Y2Pt3PdSn2 (space group P3m1) was studied in HSE06, where its density of states within about 0.2 eV of the Fermi energy equals 0.365 states/eV per atom, its G_VRH equals 56.40 GPa, its E_Hill equals 148.1 GPa, its C11 equals 227.9 GPa, its C12 equals 113.5 GPa and its C13 equals 83.17 GPa.
Hf3IrAu2Al3 (space group P-62m) (at 4 GPa) was studied in PBEsol, where its density of states within about 0.2 eV of the Fermi energy equals 0.478 states/eV per atom.
Within PBEsol+SOC, HfIr6Sn (space group P4/mmm) is found to have a density of states within about 0.2 eV of the Fermi energy of 0.745 states/eV per atom.
Within PBEsol, Ir3PtCu (space group R3m) (at 2.5 GPa) is found to have a density of states within about 0.2 eV of the Fermi energy of 1.124 states/eV per atom.
Within HSE06, TaIrCoCu (space group F-43m) is found to have a density of states within about 0.2 eV of the Fermi energy of 0.089 states/eV per atom.
Within r2SCAN, Zr2Al3 (space group Fdd2) (-3% biaxial strain in the (001) plane, other dimensions held) is found to have a density of states within about 0.2 eV of the Fermi energy of 0.489 states/eV per atom, a total energy per atom referenced to zero strain of 31.89 meV atom⁻¹ and a ⟨σ_∥⟩ (tension positive) of -9.819 GPa.
Within PBEsol, Ru2B3 (space group P6_3/mmc) (+2.25% shear strain between [11-20] and [0001]) is found to have a density of states within about 0.2 eV of the Fermi energy of 0.201 states/eV per atom, a total energy per atom referenced to zero strain of 3.073 meV atom⁻¹ and a shearing stress (τ) of 4.732 GPa.
Within WC, YPdGeSi (space group Cmcm) (+1.5% biaxial strain in the (010) plane, other dimensions held) is found to have a density of states within about 0.2 eV of the Fermi energy of 0.327 states/eV per atom.
HfAlS2 (space group R-3m) was studied in MS1, where its density of states within about 0.2 eV of the Fermi energy equals 0.403 states/eV per atom.
Within r2SCAN+SOC, ZrPd2In (space group P4/mmm) is found to have a density of states within about 0.2 eV of the Fermi energy of 0.556 states/eV per atom and an average Fermi velocity of 3.940 10⁵ m/s.
Within r2SCAN, Fe5Ga2Pb (space group I4/mmm) is found to have a density of states within about 0.2 eV of the Fermi energy of 0.621 states/eV per atom, a degree of spin polarisation around E_F of -51.36 % and a highest spin magnetic moment among all atomic sites of 2.834 μB.
Within HSE06, CuMo8 (space group I4/mmm) (+1.5% uniaxial strain along [110], other dimensions held) is found to have a density of states within about 0.2 eV of the Fermi energy of 0.580 states/eV per atom, a total energy per atom referenced to zero strain of 3.607 meV atom⁻¹ and a uniaxial stress σ (positive in tension) of 4.982 GPa.